DFT results

At the PBEsol+D3 level, Sn2S3Se [Pm] (remark: doubtful: it includes the strain energy of another functional's geometry) shows a total-energy difference E − E(ordered P21/m) of 0.711 meV atom⁻¹.
According to LDA (VWN), Ta$_{3}$VC$_{4}$ [No. 12] (chemically ordered, R$\bar{3}$m) (remark: doubtful: it includes the strain energy of another functional's geometry) has a total-energy difference E − E(ordered P21/m) of -2.872 meV atom⁻¹.
At the LDA level, Pt$_{2}$SSe$_{3}$ [No. 10] (remark: doubtful: it includes the strain energy of another functional's geometry) shows a total-energy difference E − E(ordered P21/m) of 0.836 meV atom⁻¹.
At the LDA level, ZrTa$_{2}$C$_{3}$ [No. 12] (remark: doubtful: it includes the strain energy of another functional's geometry) shows a total-energy difference E − E(ordered P21/m) of 1.847 meV atom⁻¹.
According to PBE+D3(BJ), In$_{2}$SeS [No. 10] has a total-energy difference E − E(ordered P21/m) of -2.838 meV atom⁻¹.
According to PBE+rVV10L, HfZr$_{2}$N$_{3}$ [No. 12] (remark: doubtful: it includes the strain energy of another functional's geometry) has a total-energy difference E − E(ordered P21/m) of 0.500 meV atom⁻¹.